Calculated properties

crystal, space group, case, theory, result, lab value
L12-ordered Fe3Pt, -, -, PBE+D3, ΔHf -0.04 eV atom⁻¹, -
CrSb2, Pnnm, -, BLYP, longitudinal wave velocity vl 4.06 km s⁻¹; shear-wave speed 2.46 km s⁻¹; θ_Debye 274 K, "Debye temperature 290 K (marcasite/loellingite type, 90 K, calorimetric, maximum of the temperature-dependent Debye temperature)"
tetragonal MgF2, -, at the r2SCAN geometry, r2SCAN with independent particles and r2SCAN's gap, ε∞ 1.95, electronic permittivity 1.9 (rutile)
Ruddlesden-Popper Sr2TiO4, "I4/mmm, no. 139", -, optB88-vdW, calculated Eg^dir 2.17 eV, -